{"compound": "fluorine-modified amorphous HfO₂ (bare starting surface, 7.5 substitutions/nm², each replacing one O with 2 F)", "system": "1.20 nm^2 surface supercell", "method": "HSE06//r2SCAN+rVV10", "remark": "a rebuilt layer, which a real surface needn't reach; one patch of a glass that a learned potential made; the slab may be too thin", "vacuum-referenced VBM of the slab's upper half [eV]": -9.70, "conduction band edge of the slab's upper half on the absolute (vacuum) scale [eV]": -3.95}
{"compound": "(0001)-oriented β-Si₃N₄ whose surface, originally holding 6.0 F and 6.0 NH per nm², has lost 0.7 N/nm² and gained 3 F for every N lost", "system": "1.50 nm^2 surface supercell", "method": "r2SCAN+rVV10", "remark": "a rebuilt layer, which a real surface needn't reach", "vacuum-referenced VBM of the slab's upper half [eV]": -6.47, "conduction band edge of the slab's upper half on the absolute (vacuum) scale [eV]": -1.15}
{"compound": "GaN(0001) surface with 3/4 ML OH and 1/4 ML H₂O atop Ga, after substitution of Br for 5.7 OH per nm²", "system": "1.05 nm^2 surface supercell", "method": "HSE06//r2SCAN+rVV10", "remark": "a rebuilt layer, which a real surface needn't reach; the polar slab has an unscreened field; the starting surface has a lower form", "vacuum-referenced VBM of the slab's upper half [eV]": -7.38, "conduction band edge of the slab's upper half on the absolute (vacuum) scale [eV]": -3.62}
{"compound": "AlN(10-10), with one NH2 on each top Al and one H on each top N, after adsorbing 8.6 HF per nm²", "system": "0.93 nm^2 surface supercell", "method": "HSE06//r2SCAN+rVV10", "remark": "a rebuilt layer, which a real surface needn't reach", "vacuum-referenced VBM of the slab's upper half [eV]": -5.86, "conduction band edge of the slab's upper half on the absolute (vacuum) scale [eV]": -0.82}
{"compound": "Si₀.₅Ge₀.₅(100)-(2×1) surface with one Cl on each dimer atom, after F has replaced 4.9 Cl per nm²", "system": "1.23 nm^2 surface supercell", "method": "r2SCAN+rVV10", "remark": "a rebuilt layer, which a real surface needn't reach; one random arrangement of the alloy; this method missed its lab check on level shifts", "vacuum-referenced VBM of the slab's upper half [eV]": -6.04, "conduction band edge of the slab's upper half on the absolute (vacuum) scale [eV]": -5.57}
{"compound": "a rearranged form of amorphous SiO2 with F, after replacing 4.1 O per nm² by 2 F each", "system": "1.45 nm² cell", "method": "HSE06//r2SCAN+rVV10", "remark": "a rebuilt layer, which a real surface needn't reach; one patch of a glass that a learned potential made", "vacuum-referenced VBM of the slab's upper half [eV]": -10.31, "conduction band edge of the slab's upper half on the absolute (vacuum) scale [eV]": -1.99}
{"compound": "a rearranged form of amorphous InGaZnO4 with OH, after adsorbing 0.9 HCl per nm²", "system": "1.16 nm² cell", "method": "HSE06//r2SCAN+rVV10", "remark": "a rebuilt layer, which a real surface needn't reach; one patch of a glass that a learned potential made", "vacuum-referenced VBM of the slab's upper half [eV]": -7.61, "conduction band edge of the slab's upper half on the absolute (vacuum) scale [eV]": -4.37}
{"compound": "initially bare bixbyite Y2O3(111), after adsorbing 0.5 HCl per nm²", "system": "1.94 nm² cell", "method": "r2SCAN+rVV10", "vacuum-referenced VBM of the slab's upper half [eV]": -5.87, "conduction band edge of the slab's upper half on the absolute (vacuum) scale [eV]": -2.00}
{"compound": "initially bare (110) surface of rutile TiO₂ after exchanging 5.2 oxygen atoms per square nanometer for 2 chlorine atoms apiece", "system": "1.15 nm^2 surface supercell", "method": "r2SCAN+rVV10", "remark": "a rebuilt layer, which a real surface needn't reach; sensitive to the slab's thickness", "vacuum-referenced VBM of the slab's upper half [eV]": -8.41, "conduction band edge of the slab's upper half on the absolute (vacuum) scale [eV]": -6.14}